First-principles data

| Formula | Symmetry | Method | Result | experimental value |
|---|---|---|---|---|
| Nb₂O₅ (niobium(V) oxide) | I4/mmm | PBEsol | crystal density 3.367 g cm⁻³; avg. NN distance r_NN 1.904 angstrom; unit-cell parameter a 5.225 angstrom; mean distance d_avg of the 5 nearest atoms from the Nb site 1.911 angstrom | Nb2O5 (phase not stated): density = 4.47 g/cm³ |
| MnRb₃F₆ | I4/mmm | PBEsol | crystal density 3.781 g cm⁻³; avg. NN distance r_NN 2.181 angstrom; unit-cell parameter a 6.174 angstrom; unit-cell parameter c 9.801 angstrom; mean distance d_avg of the 6 nearest atoms from the Mn site 1.966 angstrom | - |
| Al₂CuRh | P4/mmm | PBE | crystal density 6.795 g cm⁻³; avg. NN distance r_NN 2.596 angstrom; unit-cell parameter a 2.994 angstrom; unit-cell parameter c 6.008 angstrom; mean distance d_avg of the 8 nearest atoms from the Cu site 2.596 angstrom | - |
| Sn₆YLu | P4/mmm | PBE | crystal density 7.773 g cm⁻³; avg. NN distance r_NN 3.313 angstrom; unit-cell parameter a 4.695 angstrom; unit-cell parameter c 9.458 angstrom; mean distance d_avg of the 12 nearest atoms from the Y site 3.343 angstrom | - |
| Nb6InPb | Pm-3 | PBEsol | crystal density 9.918 g cm⁻³; avg. NN distance r_NN 2.706 angstrom; unit-cell parameter a 5.280 angstrom; mean distance d_avg of the 12 nearest atoms from the Pb site 2.955 angstrom | - |
| GaCuSSe | Aem2 | PBE | crystal density 4.781 g cm⁻³; avg. NN distance r_NN 2.342 angstrom; unit-cell parameter a 7.816 angstrom; lattice parameter b 7.864 angstrom; unit-cell parameter c 11.04 angstrom | - |
| HfSi5N8 | I-4 | r2SCAN | crystal density 4.899 g cm⁻³; avg. NN distance r_NN 1.754 angstrom; unit-cell parameter a 6.661 angstrom; unit-cell parameter c 6.584 angstrom; mean distance d_avg of the 4 nearest atoms from the Si site 1.763 angstrom | - |
| CuAlS₂ (copper aluminum sulfide) | R3̄m | PBEsol | crystal density 3.519 g cm⁻³; avg. NN distance r_NN 2.191 angstrom; unit-cell parameter a 3.518 angstrom; unit-cell parameter c 20.42 angstrom; mean distance d_avg of the 4 nearest atoms from the S site 2.332 angstrom | CuAlS2 (chalcopyrite, I-42d): density = 3.47 g/cm³ |